Calculated properties

With r2SCAN, we obtain for NiPdSi2 (space group Pmc21) a stiffness coefficient c44 of 118 GPa, a stiffness coefficient c55 of 102 GPa and a stiffness coefficient c66 of 104 GPa.

With r2SCAN, we obtain for SnPtSc (space group P-62m, no. 189) a stiffness coefficient c11 of 220 GPa, a stiffness coefficient c12 of 95.5 GPa, a stiffness coefficient c13 of 112 GPa, a stiffness coefficient c33 of 133 GPa and a stiffness coefficient c44 of 69.7 GPa.

Calculations on PdLaSb3 (space group Pbcm, no. 57) with r2SCAN+rVV10 yield a stiffness coefficient c11 of 107 GPa, a stiffness coefficient c12 of 49.7 GPa, a stiffness coefficient c13 of 50.6 GPa, a stiffness coefficient c22 of 138 GPa, a stiffness coefficient c23 of 43.4 GPa and a stiffness coefficient c33 of 144 GPa.

Calculations on TiCu3O4 (space group P2/m, no. 10) with r2SCAN+U yield a stiffness coefficient c11 of 144 GPa, a stiffness coefficient c12 of 67.2 GPa, a stiffness coefficient c13 of 120 GPa, a stiffness coefficient c22 of 273 GPa, a stiffness coefficient c23 of 125 GPa and a stiffness coefficient c33 of 447 GPa.

Calculations on K3SiTe3 (space group C2/m, no. 12) with r2SCAN+rVV10 yield a stiffness coefficient c11 of 35.2 GPa, a stiffness coefficient c12 of 8.4 GPa, a stiffness coefficient c13 of 12.3 GPa, a stiffness coefficient c22 of 27.5 GPa, a stiffness coefficient c23 of 11.4 GPa and a stiffness coefficient c33 of 34.7 GPa.

Calculations on Mn4V5Ti (space group P4/mmm, no. 123) with r2SCAN yield a stiffness coefficient c11 of 173 GPa, a stiffness coefficient c12 of 20.6 GPa, a stiffness coefficient c13 of 43.4 GPa, a stiffness coefficient c33 of 227 GPa, a stiffness coefficient c44 of 69.6 GPa and a stiffness coefficient c66 of 66.5 GPa.

Calculations on ZrAgF6 (space group P-1, no. 2) with r2SCAN yield a stiffness coefficient c45 of -1.8 GPa, a stiffness coefficient c46 of 5.2 GPa and a stiffness coefficient c56 of 11.7 GPa.

With r2SCAN, we obtain for Zn3Au7 (space group C2/m, no. 12) a stiffness coefficient c44 of 18.4 GPa, a stiffness coefficient c55 of 10.3 GPa, a stiffness coefficient c66 of 24.3 GPa, a stiffness coefficient c15 of 2.3 GPa, a stiffness coefficient c25 of 1.0 GPa and a stiffness coefficient c35 of -12.4 GPa.

With r2SCAN, we obtain for Ir2Mg3La4 (space group P2/m, no. 10) a stiffness coefficient c46 of -0.7 GPa.

With r2SCAN, we obtain for Ru3PdGa4 (space group Pmmm) a stiffness coefficient c11 of 328 GPa, a stiffness coefficient c12 of 156 GPa, a stiffness coefficient c13 of 139 GPa, a stiffness coefficient c22 of 341 GPa, a stiffness coefficient c23 of 149 GPa and a stiffness coefficient c33 of 326 GPa.

Calculations on Ir2TbSi2 (space group I4/mmm, no. 139) with r2SCAN yield a stiffness coefficient c11 of 337 GPa, a stiffness coefficient c12 of 149 GPa, a stiffness coefficient c13 of 105 GPa, a stiffness coefficient c33 of 314 GPa, a stiffness coefficient c44 of 111 GPa and a stiffness coefficient c66 of 157 GPa.

Calculations on Bi2S3 (bismuth sulphide) (space group C2/m, no. 12) with r2SCAN+rVV10 (remark: elastically unstable) yield a stiffness coefficient c46 of 3.3 GPa.

With r2SCAN, we obtain for Ti6AlSb2 (space group P-62m) a stiffness coefficient c11 of 208 GPa, a stiffness coefficient c12 of 89.1 GPa, a stiffness coefficient c13 of 83.0 GPa, a stiffness coefficient c33 of 138 GPa and a stiffness coefficient c44 of 66.7 GPa.

Calculations on YTiCo2 (space group P4/mmm) with r2SCAN yield a stiffness coefficient c11 of 196 GPa, a stiffness coefficient c12 of 38.4 GPa, a stiffness coefficient c13 of 69.1 GPa, a stiffness coefficient c33 of 226 GPa, a stiffness coefficient c44 of 51.4 GPa and a stiffness coefficient c66 of 60.1 GPa.

Calculations on Ca5Ni17Ge8 (space group Amm2) with r2SCAN yield a stiffness coefficient c44 of 57.7 GPa, a stiffness coefficient c55 of 50.9 GPa and a stiffness coefficient c66 of 57.1 GPa.

Calculations on BaGeN2 (space group Cmce, no. 64) with r2SCAN yield a stiffness coefficient c11 of 221 GPa, a stiffness coefficient c12 of 46.1 GPa, a stiffness coefficient c13 of 51.8 GPa, a stiffness coefficient c22 of 125 GPa, a stiffness coefficient c23 of 72.0 GPa and a stiffness coefficient c33 of 204 GPa.